NaAg3Li4S4 [P-43m]
functional: WC
remark: doubtful: it includes the strain energy of another functional's geometry
ΔH_f: -0.8 eV atom⁻¹

ordered In0.75Al0.25As [Pm]
functional: PET-OMat-S+D3(BJ) (machine-learned potential)
mean atomic volume: 27 Å^3/atom

HfGeSi4O12 [C2]
functional: PBEsol
electron effective mass: 0.60 m0

LaY5Al2O12 [Cm]
functional: r2SCAN
calculated direct band gap: 5.168 eV

BaPbSn2O6 [P4/mmm]
functional: r2SCAN
theoretical density: 8.118 g/cc
mean NN distance: 2.219 Å
lattice parameter a: 4.109 Å
c lattice constant: 8.211 Å
average distance from the Pb site to its 12 nearest neighbors: 2.894 Å

magnesium monoxide, under 20 GPa pressure
functional: PBEsol
low-frequency dielectric constant: 8
experiment: MgO (Fm-3m) at ambient pressure: static permittivity = 9.8 (bulk)

Ge3SnTi2O9 [P4/mmm]
functional: PBE+U
mean atomic volume: 12 Å^3/atom

ordered HfGe0.5Si0.5O4 [I-4m2], cell parameters taken from Hf2SnSiO8
functional: PET-OMat-S (machine-learned potential)
bulk elastic modulus: 158 GPa

PdNiGe [P4/nmm], -1.5% biaxial strain in the (001) plane
functional: MACE-MPA-0 (machine-learned potential)
mean atomic volume: 14 Å^3/atom

Ga5AlN5P [P3m1], +4.5% biaxial strain parallel to (0001)
functional: PET-OMAD-S (machine-learned potential)
mean atomic volume: 13 Å^3/atom

InGaSb2 [Cm]
functional: PBEsol
ΔH_f: -0.1 eV atom⁻¹

ordered Na0.5Li0.5FeO2 [P2/m]
functional: PBE
ΔH_f: -1.5 eV atom⁻¹